Calculations on Bi₂CaCeO₆ (space group No. 12) (element: O, temperature: 1200, vacancies: 2) with PET-OMat, by classical dynamics yield an activation energy for O diffusion with 2% O vacancies from MD with a universal potential of 0.72 eV. With PET-OMat, by classical dynamics, we obtain for Ca₂NbNdO₆ (space group No. 146) (element: O, temperature: 1200, vacancies: 2) (remark: the mean slope of a curved Arrhenius plot) an activation energy for O diffusion with 2% O vacancies from MD with a universal potential of 0.47 eV.